Calculated properties

With LAK ΔSCF on r2SCAN geometries, we obtain for an O atom (neighbours Ga at 1.85 Å (which has 4 O), Zn at 2.04 Å (5 O), In at 2.22 Å (5 O), Zn at 2.37 Å (5 O); 3.62 Å from the defect) at an O vacancy holding one H (charge -1; as H on metal; the missing O was bonded to 3 In and 1 Zn; nearest metals Zn at 1.7 Å, In at 2.0 Å, In at 2.3 Å, In at 2.3 Å and Zn at 3.0 Å) in amorphous InGaZnO4 (remark: not checked against measurements; a learned potential made the glass; it may ionize in a larger cell; metals trap two of the electrons, and in HSE06 such forms are almost never as stable as charge +1; without the cell's charged background, about 0.2 eV higher per unit of positive charge) an O 1s core-level shift (CLS) from the mean O binding energy in the pristine film of -0.61 eV.